Calculated properties

Al5O8 (P63mc, No. 186), (10-13) facet, AlO2 (out of AlO6) termination above AlO3
functional: DFT-r2SCAN
electron work function: 7.33 eV

Cu2HgSiTe3Se (Cm, No. 8), v_Si
functional: r2SCAN+rVV10 with HSE06 band edges
remark: further charges may be stable
number of unpaired electrons per defect of charge +2: 0.00
number of unpaired electrons per defect of charge 0: 0.00
number of unpaired electrons per defect of charge -3: 1

Sn2MoO6 (P42/mnm, No. 136), one molybdenum and one tin atom with their lattice sites swapped, charge: 0
functional: r2SCAN+U
formation energy of a pair of neighbouring anti-site defects: -0.10 eV

Si, interstitial Mn diffusion, neutral, unpaired electrons: 3
functional: DFT-r2SCAN
remark: The lowest form's or the saddle's largest moves, in the smaller cell and then in HSE06, add up to over 0.8 Å, so HSE06's value is less sure
3D migration barrier: 0.67 eV

AgCuZnSiTe4 (I-4), Cr on Zn's site
functional: r2SCAN+rVV10 with HSE06 band edges
remark: further charges may be stable
number of unpaired electrons per defect of charge 0: 4
number of unpaired electrons per defect of charge -1: 5

Y2MgSi2 (P4/mbm, No. 127), (110) facet, a half-occupied layer of Mg termination above Y
functional: DFT-r2SCAN
surface energy: 1.46 J m⁻²

La3AgSnS7 (P63)
functional: DFT-r2SCAN
E_f: -1.76 eV atom⁻¹

Ta3Zn2N (P4132), neutral N vacancy, N-rich
functional: DFT-r2SCAN
defect formation enthalpy ΔH_f: 3.97 eV

AgCuAl2Se4 (I-42m), Si on Al's site
functional: r2SCAN with HSE06 band edges
transition level ε(+/0) measured from the VBM: 1.50 eV
transition level ε(+/0) measured down from the CBM: 0.24 eV
transition level ε(0/-) measured from the VBM: 1.52 eV
transition level ε(0/-) measured down from the CBM: 0.23 eV

ZrTe (P4/nmm, No. 129)
functional: r2SCAN+rVV10
nearest-neighbour bond length d(Zr–Te): 2.94 Å

RbMgAsI6 (P312, No. 149), v_I, in equilibrium with the phases into which the crystal would decompose
functional: r2SCAN+rVV10 with HSE06 band edges
defect formation energy E^f for a mid-gap Fermi level: 1.16 eV

Mg2HgCdSe4 (I-42m), Hg vacancy
functional: DD-RSH-CAM
remark: further charges may be stable
transition level ε(4+/2+) measured from the VBM: 0.14 eV
transition level ε(4+/2+) measured down from the CBM: 2.44 eV
transition level ε(2+/0) measured from the VBM: 1.06 eV
transition level ε(2+/0) measured down from the CBM: 1.52 eV
transition level ε(0/2-) measured from the VBM: 1.27 eV
transition level ε(0/2-) measured down from the CBM: 1.31 eV